Calculated properties

1. ZrICl (P-1): DFT (LDA) (remark: doubtful: it includes the strain energy of another functional's geometry) energy relative to the C2/m order 0.171 meV/atom
2. CuCo₂VZr₂ (P2₁/m): DFT (LDA) (remark: doubtful: it includes the strain energy of another functional's geometry) energy relative to the C2/m order -8.536 meV/atom
3. Sn₂WS₄Se₂ (P1), chemically ordered, P1: DFT (LDA) (remark: doubtful: it includes the strain energy of another functional's geometry) energy relative to the C2/m order -65.93 meV/atom
4. NbGaO₄ (P1), ordered P1 structure with 59% unlike-atom pairs: DFT (PBEsol) (remark: doubtful: it relaxed to a cell whose proportions differ from the given one's by over 8%) energy relative to the C2/m order 86.93 meV/atom
5. SnGeSe₂ (Pmmm): SCAN (remark: doubtful: it includes the strain energy of another functional's geometry) energy relative to the C2/m order 21.51 meV/atom
6. AuAg₂K₃As₂ (P1): hybrid DFT (HSE06) energy relative to the C2/m order 1.879 meV/atom
7. Ba2Cu2Cd2Te5 (P1), P1 order with 56% unlike pairs: hybrid DFT (HSE06) (remark: doubtful: it includes the strain energy of another functional's geometry) energy relative to the C2/m order 31.49 meV/atom
8. Li2TaO3 (C2/m), Imm2 order: RPA@r2SCAN energy relative to the C2/m order 15.82 meV/atom
9. MoVB₃ (Amm2), ordered Amm2 structure with 56% unlike-atom pairs: hybrid DFT (HSE06) (remark: doubtful: it includes the strain energy of another functional's geometry) energy relative to the C2/m order -5.490 meV/atom
10. Ta2SnS6 (P-1): HSE06+D3(BJ) (remark: doubtful: it includes the strain energy of another functional's geometry) energy relative to the C2/m order 23.11 meV/atom
11. SnPtSe₃ (P1), chemically ordered, Cm: MACE-MPA-0 (machine-learned potential) (remark: doubtful: it includes the strain energy of another functional's geometry) energy relative to the C2/m order 76.44 meV/atom
12. Ti₃B₂O (Immm): SevenNet-0 (machine-learned potential) energy relative to the C2/m order 48.73 meV/atom
13. Cd₂Zn₂Y₂Mg (P1̄), ordered P1̄ structure with 29% unlike-atom pairs: HSE03 (remark: doubtful: it includes the strain energy of another functional's geometry) energy relative to the C2/m order 17.70 meV/atom
14. FePt3Ni2 (P1), Cm order: RPA@PBEsol (remark: doubtful: it includes the strain energy of another functional's geometry) energy relative to the C2/m order -3.307 meV/atom
15. SnTeS₄ (P1): PBE0 (remark: doubtful: it includes the strain energy of another functional's geometry) energy relative to the C2/m order -22.01 meV/atom
16. Sc2GeSe4 (P1), P1 order with 50% unlike pairs: DFT (r2SCAN) energy relative to the C2/m order -3.802 meV/atom